formula; space group; functional; volume per atom [Å3/atom]
Li8Cu2O5; I4/m, No. 87; r2SCAN meta-GGA; 9